Simulation summary

When a 2D form of ScSbTe3 is calculated with r2SCAN+D3(BJ) (remark: doubtful), the ionization energy is 4.6 eV.
We ran DFT (PBEsol) on a sheet of GeBi2SeTe3 (remark: doubtful) and found that its ionization energy is 4.5 eV.
We ran LAK on a 2D form of SnSiCS (remark: doubtful) and found that its ionization energy is 4.2 eV.
We ran r2SCAN meta-GGA on a 2D form of tungsten diselenide (WSe2) and found that its ionization energy is 5.3 eV.
We ran r2SCAN+rVV10 on a 2D form of BiSbSeTe2 (180°-twisted bilayer, Te-on-Sb stacking) (remark: doubtful) and found that its ionization energy is 5.0 eV.
When a 2D form of indium monoselenide (InSe) (parallel-stacked bilayer with Se in the hollow position) is calculated with PBE+D3(BJ), the ionization energy is 5.6 eV.
We ran HSE06@PBE on a 2D form of WSeTe (two monolayers stacked with a 180° twist, tellurium over hollow sites) (remark: doubtful) and found that its ionization energy is 5.4 eV.
When a 2D form of SnSb2Te4 (bilayer, 0° twist, Te atop Te) is calculated with DFT-LDA, the ionization energy is 5.2 eV.
When a 2D form of WSSe (parallel-stacked bilayer with S in the hollow position) is calculated with PBE+D3(BJ) (remark: doubtful), the ionization energy is 4.2 eV.
When a 2D form of tungsten disulphide (WS2) (bilayer, 0° twist, S atop S) is calculated with HSEsol, the ionization energy is 6.0 eV.
We ran HSE06 hybrid DFT on a sheet of TiSe2 (two layers, turned 180°, Se over Se) and found that its ionization energy is 6.5 eV.
When a 2D form of BiSbSe3 is calculated with r2SCAN meta-GGA (remark: doubtful), the ionization energy is 5.9 eV.
We ran PBE+D3(BJ) on a 2D form of zirconium(IV) sulfide (ZrS2) (180°-twisted bilayer with S directly above non-interfacial S) and found that its ionization energy is 6.3 eV.
When a 2D form of bismuth(III) sulfide (Bi2S3) (2L, θ = 0°, S aligned over a deeper S atom) is calculated with DFT-LDA, the ionization energy is 6.2 eV.
We ran DFT-LDA on a 2D form of Ge2Sb2S5 (bilayer, 180° twist, S on top of S) and found that its ionization energy is 5.7 eV.
We ran HSE06 hybrid DFT on a 2D form of cadmium(II) fluoride (CdF2) (2L, θ = 0°, F aligned over a deeper F atom) and found that its ionization energy is 10.3 eV.